Calculated properties

sinoite (disilicon dinitride oxide), F_{N} defect by DD-RSH-CAM -> off-centre displacement of the F atom at charge 0 1.25 Å